* Co_1 on Ag(110): r2SCAN+rVV10 (remark: this method missed its lab check on metal adatoms; the adatom is metastable, as it's lower once it enters or rearranges the surface) energy of adsorption from the free atom (negative for stable adsorption) -3.291 eV